crystal  symmetry  system  theory  cell volume per atom [Å3/atom]
In0.938Rh0.062N  P6_3mc, no. 186  randomly mixed alloy  DFT (r2SCAN)  15.5
Au4SnBi5  C2/m  -  r²SCAN+rVV10  27.1
Mo0.5Ge0.5O2  P4_2/mnm, no. 136  randomly mixed alloy  r²SCAN+U  10.4
Y0.75La0.25B4  P4/mbm, no. 127  randomly mixed alloy  DFT (r2SCAN)  10.4
Gd0.625Y0.375TaO4  C2/c, no. 15  randomly mixed alloy  DFT (r2SCAN)  12.5
Bi2Fe3.5Al0.5O9  Pbam  random alloy  r²SCAN+U  13.4
Ta2.25Nb0.75B2  P4/mbm, no. 127  randomly mixed alloy  DFT (r2SCAN)  12.6
Y0.75Gd1.25O3  Ia-3  random alloy  DFT (r2SCAN)  15.4